Formula; Space group; Case; Theory; Remark; Result
AuAg4Zn4; I4/mmm; -; DFT (PBEsol); -; mean density of states in a window of roughly ±0.2 eV centred on E_F 0.280 states/eV per atom
Li₁₄MnCuO₉; #143; -; hybrid DFT (HSE06); doubtful: it includes the strain energy of another functional's geometry; enthalpy of formation -1.73 eV/atom
SrMoNiP₂; #119; -; TM; -; mean density of states in a window of roughly ±0.4 eV centred on E_F 0.516 states/eV per atom
nickel perrhenate (NiRe₂O₈); #164; two-dimensional structure, 2 ML; hybrid DFT (HSE06); -; largest on-site spin moment 1.751 Bohr magnetons
Mg₂MoPd₉; #123; neutral Pd vacancy (VPd) (site 3 of 4), 48-atom host supercell; HSE12; -; mean density of states in a window of roughly ±0.4 eV centred on E_F 0.377 states/eV per atom
WPtNi; #107; -; vdW-DF-C09; -; "mean density of states in a window of roughly ±0.2 eV centred on E_F 0.866 states/eV per atom; average v_F 3.842 10⁵ m/s"
MgPtIn; -; film with its surfaces parallel to the (100) planes, about 14 Å thick, with aluminum in place of the outermost indium; DFT (r2SCAN); -; work function φ 3.79 eV
CoPtNiSi₃; #160; neutral Si vacancy (VSi) (next to 1 Co, 3 Ni, 3 Pt and 3 Si), 24-atom host supercell; mBEEF; -; mean density of states in a window of roughly ±0.4 eV centred on E_F 0.477 states/eV per atom